monoclinic ZrO₂, complex of a substitutional Cl impurity at the O site and a substitutional Hf impurity at the Zr site, charge 0, spin 1/2, on the O site with 3 Zr at a mean 2.09 Å, about C1 symmetry, nucleus: Zr with 6 O at 2.10 to 2.27 Å and 1 Cl at 2.44 Å, with the most spin; PBEsol on HSE06 geometries (remark: not checked against measurements); e²qQ/h (⁹¹Zr): -22.1 MHz